Calculated properties

Calculations on gamma titanium aluminide(110) (thickness t = 12.0 Å) with GGA-PBE yield an electronic density of states near the Fermi level (within about 0.2 eV) of 0.932 states/eV per atom.